Calculated properties

At the MACE-MPA-0 (machine-learned potential) level, Th2Al5Pt (space group Amm2) (remark: doubtful: the cell and its end members may not have kept one structure) shows a formation energy referenced to the P63/mmc phases of ThPt3 and ThAl3 of -78.44 meV atom⁻¹.